First-principles data

With LDA, we obtain for polar orthorhombic (Pca21) HfO2 (clamped to the polar phase's (011) plane at -2% biaxial strain, in its own lowest orientation) (remark: not checked against measurements) a ΔE relative to the polar Pca2_1 film of 0.0 meV per formula unit.
Calculations on magnesium-doped HfO2 in the polar Pca2_1 phase, Mg on 3.12% of cation sites with compensating V_O on 1.56% of O sites (clamped to the polar phase's (111) plane at -3% biaxial strain, in its own lowest orientation, one quasi-random Hf31MgO63 cell) with PBEsol (remark: not checked against measurements) yield a ΔE relative to the polar Pca2_1 film of 0.0 meV per formula unit.